Calculated properties

We ran harmonic transition-state theory on rev-vdW-DF2 on Ru(10-15): cyclo[C(CH2CH3)CH2CH2CH2CHCH]* → cyclo[C(CH2CH3)CH2CH2CHCHCH]* + H* (remark: this method missed its lab check on barriers) and found that its log10 of the forward rate coefficient in s⁻¹ at 200 °C is 10.8, its log10 of the forward rate coefficient in s⁻¹ at 300 °C is 11.3, its log10 of the forward rate coefficient in s⁻¹ at 400 °C is 11.7 and its log10 of the site-normalized backward rate constant in s⁻¹ at unit coverages, 300 °C is 6.4.